rutile TiO2 (P42/mnm), substitutional cobalt on the titanium site, charge -1, spin 2, about D2h symmetry, nucleus: Ti with 6 O at 1.90 to 1.99 Å, 2.93 Å from the atom with the most spin, mean of 2 alike by PBEsol on HSE06 geometries (remark: hardly checked against measurements for such a metal; the ground state is unsure) → ⁴⁷Ti Fermi contact term a_iso 0.49 MHz, A_dip(⁴⁷Ti) (A∥ = A_iso + 2A_dip) -0.15 MHz
wurtzite AlN (P63mc), substitutional titanium on the aluminum site complexed with substitutional lithium on the aluminum site, charge 0, spin 1/2, about Cs symmetry, nucleus: Ti with 4 N at 1.84 to 1.93 Å, part of the defect, 4.97 Å from the atom with the most spin by DD-PBE0 on HSE06 geometries (remark: transition-metal guests' couplings missed their lab check) → ⁴⁷Ti Fermi contact term a_iso -0.67 MHz, A_dip(⁴⁷Ti) (A∥ = A_iso + 2A_dip) -0.10 MHz